Simulation summary

Crystal & System & Method & Remark & Result \\
\hline
oxygen vacancy with incorporated hydrogen near the interface between amorphous HfO2 and the amorphous Al2O3 beneath it & within non-crystalline Al2O3, 0.1 Å from interface no. 1 & HISS & one site in one model; a metastable level in HSE06; the same calculation in HSE06 missed its lab check & defect level (0/-1) above EV of a-HfO2 5.24 eV \\
O-vacancy defect near the interface of an amorphous HfO2 film on amorphous SiO2 & within non-crystalline SiO2, 1.5 Å from interface no. 1 & r²SCAN & one site in one model; a metastable level in HSE06; the same calculation in HSE06 missed its lab check & defect level (+2/+1) above EV of a-HfO2 3.06 eV; defect level (+1/0) above EV of a-HfO2 2.23 eV \\